Simulation summary

Task: estimate the r2SCAN+rVV10 result for LiInPu2Cl8 (P2/m).
Answer: electron density of states mass 21 m_e, effective density of conduction states at 300 K 2.4e+21 per cm³, distance to the next conduction band of its spin 0.15 eV, hole mass 9.5 m_e, hole density of states mass 6.8 m_e and effective density of valence states at 300 K 4.5e+20 per cm³